formula, symmetry, theory, result
Fe2Ge2Y, I4/mmm, r2SCAN meta-GGA, density 6.89 g/cm³; energy above competing phases -27 meV/atom; cohesive energy 4.72 eV/atom; states at Fermi level 0.32 per eV per atom
In3MnPt12, Im-3m, r2SCAN meta-GGA, volume 15.9 Å³/atom
O7Rb2W2, P21/c, an optimally tuned hybrid with spin-orbit coupling, calculated band gap 4.68 eV
ordered AgInTe1.5S0.5(101) surface, C2, r²SCAN+rVV10, surface energy 0.42 J/m2
CrB-type SiY, -, linear response in r²SCAN, electron-phonon coupling λ 0.26
Ca3Cu4Zn4, I-43m, r2SCAN meta-GGA, volume 18.9 Å³/atom
BaTe4Y2, Pnma, "r²SCAN with the gap of HSE06, with independent particles", highest principal long-wave refractive index 2.73; energy of the single oscillator that stands for its dispersion 4.3 eV
Li2Cu7Zn3, Fmmm, r2SCAN meta-GGA, shear modulus 44 GPa; Young's modulus 117 GPa
Mg3O8V2, Cmce, r2SCAN meta-GGA, formation energy -2.86 eV/atom
Sc4Os7Ge6, Im-3m, "r²SCAN, from the optical spectrum", plasma energy of the free electrons 2.42 eV
Ac6NpO12, R-3, HSE06 hybrid DFT, calculated least direct gap 3.68 eV; calculated band gap with spin-orbit coupling 3.32 eV
ZrTa3C4, R-3m, r2SCAN meta-GGA, volume 11.6 Å³/atom